Simulation summary

| Formula | Space group | System | Theory | Remark | Surface energy σ [J/m^2] | measured |
|---|---|---|---|---|---|---|
| Li2F | P-3m1 | (11-20) surface, 4.3 Å film | r²SCAN | doubtful: it includes the strain energy of another functional's geometry | 0.53 | - |
| MnP (manganese monophosphide) | Pnma | (100) slab, 7.7 Å thick film | PBEsol | - | 2.91 | - |
| CaAgGaSb<sub>2</sub> | P3m1 | (11-20) slab, 4.5 Å thick film | PET-OMAD-S (machine-learned potential) | - | 0.42 | - |
| TaNbN | P4/nmm | (100) surface, 6.2 Å film | PBEsol | - | 2.70 | - |
| CoPd<sub>2</sub>Ni<sub>2</sub> | I4mm | (110) slab, 5.6 Å thick film | EAM (force field) | - | 1.71 | - |
| α-NaVO3 | C2/c | (001) surface, 11.2 Å film | LDA | doubtful: it includes the strain energy of another functional's geometry | 0.60 | - |
| ordered K<sub>0.6</sub>Na<sub>0.4</sub>Cl | Immm | (010) slab, 12.1 Å thick film | LDA | doubtful: it includes the strain energy of another functional's geometry | 0.20 | - |
| RuIr | P4/mmm | (110) surface, 7.7 Å film | PBEsol | doubtful: it includes the strain energy of another functional's geometry | 3.59 | - |
| ordered In<sub>0.5</sub>Ga<sub>0.5</sub>Te | R-3m | (11-20) slab, 6.4 Å thick film | r²SCAN | - | 0.31 | - |
| TiS (titanium monosulphide) | P-6m2 | (11-20) slab, 6.4 Å thick film | PBE | doubtful: it includes the strain energy of another functional's geometry | 1.68 | - |
| pseudobrookite magnesium dititanate | - | (001) slab, 5.1 Å thick film | rev-vdW-DF2 | doubtful: it includes the strain energy of another functional's geometry | 1.41 | - |
| trigonal Te | P3121 | (0001) surface, 4.0 Å film | PBEsol | - | 0.61 | - |
| TiIrSi<sub>2</sub> | Pmc2<sub>1</sub> | (010) slab, 13.9 Å thick film | optB88-vdW | doubtful: it includes the strain energy of another functional's geometry | 1.67 | - |
| beta-zinc pyrovanadate | - | (110) slab, 10.1 Å thick film | PET-MAD-S 1.6 (machine-learned potential) | - | 0.48 | - |
| ordered PbSe<sub>0.5</sub>Te<sub>0.5</sub> | R-3m | (11-20) slab, 9.0 Å thick film | PBE | - | 0.23 | - |
| ThSiO<sub>4</sub> (thorium(IV) silicate) | I4<sub>1</sub>/amd | (110) slab, 10.1 Å thick film | SevenNet-0 (machine-learned potential) | - | 1.11 | - |
| CrP (chromium(III) phosphide) | P6<sub>3</sub>/mmc | (11-20) slab, 6.0 Å thick film | LDA | doubtful | 2.30 | - |
| Li2MnCoAs2 | P-4m2 | (001) surface, 6.2 Å film | PBE | doubtful | 0.34 | - |
| BaCu<sub>2</sub>As<sub>2</sub> | I4/mmm | (100) slab, 8.4 Å thick film | rev-vdW-DF2 | doubtful: it includes the strain energy of another functional's geometry | 0.77 | - |
| MgMnN<sub>2</sub> | I-42d | (110) slab, 9.6 Å thick film | RPBE | doubtful: it includes the strain energy of another functional's geometry | 1.21 | - |
| Sc2VN3 | P-3m1 | (10-10) surface, 10.5 Å film | MACE-MPA-0 (machine-learned potential) | - | 1.97 | - |
| GeSi<sub>4</sub>C | P3m1 | (11-20) slab, 7.3 Å thick film | PET-MAD-S 1.6 (machine-learned potential) | - | 1.32 | - |
| SnS<sub>2</sub> (stannic sulfide) | I-42d | (110) slab, 9.7 Å thick film | WC | - | 0.60 | - |
| LuIn<sub>3</sub> | Pm-3m | (111) slab, 10.4 Å thick film | BLYP | doubtful: it includes the strain energy of another functional's geometry | 0.23 | - |
| VGaSb | P3<sub>1</sub>12 | (0001) slab, 4.6 Å thick film | PBEsol | - | 0.92 | - |
| WMo2 | Fmmm | (001) surface, 13.4 Å film | EAM (force field) | - | 2.06 | - |
| fluorite-type PtAl2 | Fm-3m | (110) surface, 4.2 Å film | rSCAN | doubtful: it includes the strain energy of another functional's geometry | 1.49 | - |
| TiCu2 | Cmcm | (001) surface, 4.4 Å film | PET-OMAD-S (machine-learned potential) | doubtful | 1.67 | - |
| Ni<sub>2</sub>AsBi | P-6m2 | (11-20) slab, 3.8 Å thick film | PBE | - | 0.44 | - |
| face-centered cubic titanium | - | (110) slab, 10.0 Å thick film | PBEsol | - | 2.09 | Ti (phase not stated): mean surface energy 1.7 J/m² (high temperature, printed temperature unit doubtful) |
| Ge | P63/mmc | (10-11) surface, 9.3 Å film | PBEsol | - | 0.51 | Ge (Fd-3m): surface energy 1.06 J/m² ({111} implied) |
| Li2TaSbN4 | C2/m | (010) surface, 4.6 Å film | LDA | - | 2.36 | - |